Simulation summary

Within MACE-MPA-0+D3(BJ) (machine-learned potential), PbBaI [R-3m] ([11-20] axis strained uniaxially by +3%) (remark: without LO-TO splitting) is found to have a highest-frequency Γ mode without LO–TO splitting of 114 1/cm.

Within DFT-r2SCAN, GaKSiSeS3 [P1] is found to have an atomic volume of 27.1 Å³ per atom.

ordered In0.25Ga0.75Sb [R3m] was studied in rSCAN (remark: doubtful: it includes the strain energy of another functional's geometry), where its formation enthalpy equals -0.21 eV atom⁻¹.

Within BEEF-vdW, GaIn5AsPSb4 [Cm] ([100] axis strained uniaxially by +1%) is found to have a lowest optical phonon frequency at Γ (imaginary shown as negative) of 29.75 1/cm.

Zn4GaAl [Pmmm] was studied in SG4, where its density of states N(E) averaged over approximately EF ± 0.2 eV equals 0.278 states/eV per atom.

Within MACE-MPA-0 (machine-learned potential), GaNiSrGe2 [I4mm] is found to have a B0 of 68 GPa.

LaTa2Ir2 [I4/mmm] was studied in DFT-PBEsol, where its atomic volume equals 20.8 Å³ per atom.

β-InSe ([11-20] axis strained uniaxially by -0.5%) was studied in rVV10, where its atomic volume equals 30.8 Å³ per atom.

TeO3 [R-3c] (at 6 GPa) was studied in DFT-HSE06, where its calculated smallest valence-to-conduction band gap at the same k-point equals 3.279 eV.

Within DFT-HSE06, PbS2 [I4/mcm] (at the lattice parameters of PbSe2) is found to have a calculated bandgap energy of 0.73 eV.

Within DFT-PBEsol, ZnGa2GeN4 [Pm] is found to have a formation enthalpy of -0.40 eV atom⁻¹.

Within evGW@r²SCAN, YAg2NaCl6 [R-3] is found to have a calculated smallest valence-to-conduction band gap at the same k-point of 6.377 eV.

InCrAu2O4 [C2/m] was studied in PET-OMat-S (machine-learned potential) (remark: not the ground state), where its B0 equals 131 GPa.

Within rVV10, Ir4S3OCl4 [P3m1] is found to have a lowest optical phonon frequency at Γ (imaginary shown as negative) of 93.56 1/cm.

Within DFT-PBEsol, LaSF [P-6m2] is found to have a static εr of 18.6.

Within RPA@PBEsol, Co2NbMg [P4/mmm] (remark: doubtful: it includes the strain energy of another functional's geometry) is found to have a formation enthalpy of -0.01 eV atom⁻¹.

Within DFT-r2SCAN, Al2Mg6Ba [P4/mmm] (remark: doubtful) is found to have a density of states N(E) averaged over approximately EF ± 0.2 eV of 0.430 states/eV per atom.

Within rVV10, PtSnS2Se2 [C2/m] is found to have a B0 of 38 GPa.

Within MS-B86bl, ilmenite-type TiZnO3 [R-3] ([0001] axis strained uniaxially by +1.5%) is found to have a calculated smallest valence-to-conduction band gap at the same k-point of 3.311 eV. When unstrained TiZnO3 (R-3) is measured, the band gap is 3.1 eV.

Within r²SCAN+D3(BJ), β-oxalic acid (C2H2O4) (pressurized to 4 GPa) is found to have a calculated smallest valence-to-conduction band gap at the same k-point of 3.794 eV.

In2CaAs2 [R-3m] was studied in PET-OMAD-S (machine-learned potential), where its atomic volume equals 26.3 Å³ per atom.

HgMg2SeTe2 [Cm] was studied in DFT-r2SCAN (remark: doubtful), where its harmonic mean of the directional hole effective masses equals 0.624 m_e.

Within DFT-r2SCAN, EuC2 [I4/mmm] is found to have a lowest optical phonon frequency at Γ (imaginary shown as negative) of 229.4 1/cm.

W2AgCuAl8 [P312] was studied in MACE-MPA-0 (machine-learned potential), where its formation enthalpy equals -0.05 eV atom⁻¹.

Within r²SCAN-L, GaZn2Rh [P4/mmm] (remark: doubtful: it includes the strain energy of another functional's geometry) is found to have a formation enthalpy of -0.29 eV atom⁻¹.

CuIrScMg [F-43m] was studied in DFT-HSE06, where its lowest optical phonon frequency at Γ (imaginary shown as negative) equals 109.5 1/cm.

Within SevenNet-0 (machine-learned potential), CdPb2SeS2 [C2/c] (remark: doubtful: the cell and its end members may not have kept one structure) is found to have a mixing enthalpy with respect to Immm Pb2CdS3 and Immm Pb2CdSe3 of 1.927 meV per atom.

ordered Si0.5Ge0.5 [R3] was studied in MACE-MPA-0 (machine-learned potential), where its atomic volume equals 19.9 Å³ per atom.

Within DFT-HSE06, PdPtAuTa [I-4m2] is found to have a calculated bandgap energy of 0.00 eV.

Within MACE-MPA-0 (machine-learned potential), SiGe3O8 [P-4] (+1.2% biaxial strain in the (001) plane) is found to have an atomic volume of 17.0 Å³ per atom.

La2SrTe2F4 [I4/mmm] (at the lattice parameters of SrLa2Se2F4) was studied in DFT-HSE06, where its calculated bandgap energy equals 1.02 eV.

Within DFT-r2SCAN, Sc2AsS [P63/mmc] is found to have a room-temperature resistivity of 24.4 μΩ cm.